formula	symmetry	system	method	workfunction [eV]
C2MoZr	P63/mmc	(10-11) facet	DFT (r2SCAN)	3.6